Relaxed structures from a DFT study of the aqueous cleavage of the Si-O bond of Si(OH)3-OH by HF2⁻; 2 further explicit waters

They can include metastable forms and fragments. Learned potentials proposed many of the starting structures.

The reactants' complex (2 F, 9 H, 6 O and 1 Si atoms, charge -1, singlet), relaxed in B3LYP-D4 in a continuum of water:
18
pbc="F F F"
O 1.756 -2.361 -1.447
Si 0.797 -1.307 -0.631
O -0.456 -0.785 -1.544
O 0.251 -2.221 0.604
O 1.721 -0.042 -0.157
F -1.15 1.635 2.05
F 0.448 2.174 0.478
O -0.699 1.88 -1.911
O -1.559 -1.039 2.217
H 2.215 -2.034 -2.234
H -0.537 0.183 -1.751
H -0.416 -1.807 1.214
H 1.275 0.803 0.108
H -0.415 1.892 1.331
H -0.122 2.245 -2.599
H -0.274 2.131 -1.056
H -1.415 -0.065 2.183
H -1.421 -1.28 3.146

The products' complex (2 F, 9 H, 6 O and 1 Si atoms, charge -1, singlet), relaxed in B3LYP-D4 in a continuum of water:
18
pbc="F F F"
O 0.541 1.055 -1.487
Si 1.655 0.071 -0.832
O 2.385 0.782 0.433
O 1.091 -1.415 -0.535
O -1.612 0.163 1.672
F 2.867 -0.108 -1.889
F -1.383 -1.66 -0.167
O -1.799 -0.054 -2.155
O 0.804 1.008 2.57
H -0.315 0.668 -1.825
H 1.834 0.886 1.26
H 0.097 -1.552 -0.376
H -1.545 -0.54 0.966
H -2.063 0.906 1.244
H -1.798 -0.55 -2.987
H -1.741 -0.743 -1.434
H -0.084 0.682 2.263
H 1.067 0.401 3.278

An intermediate (2 F, 9 H, 6 O and 1 Si atoms, charge -1, singlet), relaxed in B3LYP-D4 in a continuum of water:
18
pbc="F F F"
O -0.744 0.28 1.177
Si -0.022 1.386 0.116
O 1.652 1.379 -0.03
O -0.999 2.449 -0.739
O -0.153 0.256 -1.226
F -2.27 -0.523 -1.991
F 0.093 2.545 1.431
O -0.065 -2.35 1.273
O 1.359 -2.06 -1.044
H -0.827 0.623 2.079
H 2.093 1.929 0.633
H -1.191 3.26 -0.247
H -1.342 -0.175 -1.645
H 0.454 -0.52 -1.186
H -0.37 -1.407 1.253
H -0.867 -2.879 1.148
H 0.912 -2.285 -0.19
H 2.287 -1.909 -0.812
